Calculated properties

Q: What does r2SCAN+rVV10 give for CsNpBr6 (space group C2/c)?
A: The volume is 35.5 Å³ per atom.

Task: estimate the DFT (r2SCAN) result for La₃Ga₄Al₄ (space group Immm, No. 71).
Answer: volume 22.4 Å³ per atom

Task: estimate the DFT (r2SCAN) result for Ba3Zn2In2Ge4 (space group P-3m1).
Answer: volume 28.0 Å³ per atom

Q: What does r2SCAN+rVV10 give for K5BiCl8 (space group I-4)?
A: The volume is 26.7 Å³ per atom.

Task: estimate the DFT (r2SCAN) result for Rb₂PuO₅ (space group P4/mmm, No. 123).
Answer: volume 21.0 Å³ per atom

Task: estimate the r2SCAN+U result for HgNiCoF₆ (space group P3̄1c, No. 163).
Answer: volume 13.1 Å³ per atom

Task: estimate the DFT (r2SCAN) result for ordered Sr₁.₅Ca₀.₅Ag (space group C2/m, No. 12).
Answer: volume 38.8 Å³ per atom

Q: What does DFT (r2SCAN) give for La₂PdZn₃ (space group Pmm2, No. 25)?
A: The volume is 22.7 Å³ per atom.